## triclinic barium hafnium bismuth oxide Ba2HfBiO6 (P-1), -1.6% biaxial strain in the (010) plane
DFT-PBEsol results
average DOS within approximately ±0.2 eV of the Fermi level: 0.247 states/eV per atom
strain energy E_s: 5.581 meV atom⁻¹
average in-plane stress (tensile positive): -3.581 GPa

## trigonal MnAs2O6 (P-31m), on the lattice of MnSb2O6
DFT-PBEsol results
average DOS within approximately ±0.2 eV of the Fermi level: 0.110 states/eV per atom
electron spin polarization in an energy window around E_F: 96.00 %
largest on-site spin moment: 4.511 Bohr magnetons

## monoclinic intermetallic NbPt (P2/m)
SCAN results
average DOS within approximately ±0.2 eV of the Fermi level: 0.450 states/eV per atom

## TaCoPt2Al4 (P4/mmm)
DFT (LDA) results
average DOS within approximately ±0.2 eV of the Fermi level: 0.527 states/eV per atom
electron spin polarization in an energy window around E_F: -4.97 %
largest on-site spin moment: 0.342 Bohr magnetons

## Ta5NbC3 (P31m)
r²SCAN+D3(BJ)+SOC results
average DOS within approximately ±0.2 eV of the Fermi level: 0.212 states/eV per atom

## PdTaF6 (Fm-3m)
DFT-PBEsol results
remark: doubtful: the average over energy may be far from the value at the Fermi level itself, and can even change the other way
average DOS within approximately ±0.2 eV of the Fermi level: 1.037 states/eV per atom

## tetragonal intermetallic TiCuAl2 (P4/mmm), on the lattice of TiPtAl2
TPSS results
average DOS within approximately ±0.2 eV of the Fermi level: 0.542 states/eV per atom
average electron speed at the Fermi level: 4.036 10⁵ m/s

## monoclinic Sc4AsSb2Bi (P2/m)
DFT-r2SCAN results
average DOS within approximately ±0.2 eV of the Fermi level: 0.142 states/eV per atom

## FeCuGa2 (P4/mmm), -2.4% uniaxial strain along [001]
PBEsol+SOC results
average DOS within approximately ±0.2 eV of the Fermi level: 0.565 states/eV per atom
largest on-site spin moment: 1.442 Bohr magnetons
maximum absolute m_orb over all atomic sites: 0.065 Bohr magnetons

## K2NiF4-type Sr2VO4, -1.5% biaxial strain in the (100) plane
DFT-r2SCAN results
average DOS within approximately ±0.2 eV of the Fermi level: 0.300 states/eV per atom
electron spin polarization in an energy window around E_F: 96.37 %
largest on-site spin moment: 0.988 Bohr magnetons
strain energy E_s: 5.658 meV atom⁻¹
average in-plane stress (tensile positive): -4.405 GPa

## CrFeH (Pmma), +1.5% biaxial strain in the (100) plane
GAM results
average DOS within approximately ±0.2 eV of the Fermi level: 0.855 states/eV per atom
strain energy E_s: 5.177 meV atom⁻¹
average in-plane stress (tensile positive): 8.063 GPa

## tetragonal calcium nickel tin germanide CaNiSnGe2 (I4mm)
DFT-PBEsol results
average DOS within approximately ±0.2 eV of the Fermi level: 0.359 states/eV per atom

## orthorhombic niobium molybdenum arsenide Nb2MoAs6 (C222)
optB88-vdW results
average DOS within approximately ±0.2 eV of the Fermi level: 0.474 states/eV per atom

## ScMoN2 (R-3m)
DFT-PBEsol results
average DOS within approximately ±0.2 eV of the Fermi level: 0.351 states/eV per atom
average electron speed at the Fermi level: 5.397 10⁵ m/s

## monoclinic TaPtS2Se2 (P2/m)
OFR2 results
average DOS within approximately ±0.2 eV of the Fermi level: 0.522 states/eV per atom

## Ag2AuGa4 (C2/m)
DFT-r2SCAN results
average DOS within approximately ±0.2 eV of the Fermi level: 0.304 states/eV per atom
arithmetic mean of the Voigt and Reuss shear moduli: 18.49 GPa
Young's modulus (Voigt–Reuss–Hill average): 50.91 GPa
Hill-averaged Poisson ratio: 0.377
longitudinal wave velocity of the polycrystalline aggregate: 3.229 km/s
transverse wave speed c_T in a polycrystalline solid: 1.437 km/s